Calculated properties

When the (11-20) surface of MoCrC (P3m1) (4.4 Å film) is calculated with TASK, the density of states within about 0.2 eV of the Fermi level is 0.853 states/eV per atom.

When a neutral vacant Se site (site 3 of 3) in Cs2GeSe3 (C2/m) (36-atom simulation cell) is calculated with TASK, the theoretical widest gap near the Fermi level is 2.195 eV and the theoretical gap between filled and empty levels is 2.195 eV.

We ran HSE06@PBE on the (10-10) facet of YAuO2 (P6_3/mmc) (slab thickness = 9.2 Å) and found that its ionization energy is 5.8 eV.

When ordered Sc3Ga0.25Al0.75 (P4/mmm) is calculated with PBEsol, the lattice constant a is 4.362 Å and the lattice constant c is 17.44 Å.

We ran HSE06 on the (10-10) facet of Ca2Pd6As3 (P-62m) (slab thickness = 18.9 Å) and found that its density of states within about 0.2 eV of the Fermi level is 0.214 states/eV per atom.

We ran GW (G0W0@r2SCAN) on Rb2PdO2 (Immm) and found that its theoretical smallest direct gap is 3.473 eV.

We ran r2SCAN+rVV10+SOC on the (110) surface of Hf2RhZn (P4/mmm) (9.3 Å film) and found that its density of states within about 0.2 eV of the Fermi level is 0.710 states/eV per atom.

When undoped Ca2SnO4 (Pbam) is measured, the band gap is 5.05 eV. We ran HISS on a Pb-on-Sn substitution in Ca2SnO4 (calcium orthostannate) (Pbam) (sublattice concentration 1/4) and found that its theoretical widest gap near the Fermi level is 4.558 eV and its theoretical gap between filled and empty levels is 4.558 eV.

When the (001) surface of Nb2Mo (I4/mmm) (4.9 Å film) is calculated with r²SCAN, the theoretical band gap is 0.0 eV.

We ran r²SCAN on a neutral vacant O site in hexagonal silver nickelate (P6_3/mmc) (32-atom simulation cell) (remark: doubtful: the cells may differ in a second way, such as a distortion that only some of them made, so their differences needn't come from the stated change) and found that its largest shift of a host atom is 0.230 Å.

We ran r²SCAN on YAlN2 (Pna2_1) and found that its energy of formation is -1.6 eV/atom.

We ran r²SCAN on Zr8N2O (C2/m) and found that its lattice constant a is 10.30 Å, its lattice constant b is 7.686 Å and its lattice constant c is 4.878 Å.

When YTiCu5Pd (Pmm2) is calculated with r²SCAN, the mean distance from Cu to its 12 nearest neighbours is 2.770 Å.

We ran PBEsol on a Ru-on-Fe substitution (next to 7 Al and 3 Fe) in LaFe5Al7 (C2) (sublattice concentration 1/10) and found that its density of states within about 0.4 eV of the Fermi level is 0.686 states/eV per atom, its spin polarisation near the Fermi level is -15.83 %, its net spin moment of the cell is 14.47 μB and its largest spin moment on one atom is 2.051 μB.

We ran r²SCAN on a neutral La self-interstitial in La3Ir4P4 (Immm) (33-atom simulation cell) and found that its density of states within about 0.4 eV of the Fermi level is 0.428 states/eV per atom.

We ran HSE06 on the (100) facet of BaNbRhAs2 (I-4m2) (slab thickness = 6.1 Å) and found that its work function is 3.4 eV.